We ran PBEsol on monoclinic Sc9AlIn2N12 (C2/m, no. 12) and found that its calculated energy gap is 0.56 eV.

When a (11-20)-oriented trigonal In3PSb2 surface (P3m1, no. 156) (6.8 Å thick layer) is calculated with PBE+D3, the calculated energy gap is 0.49 eV.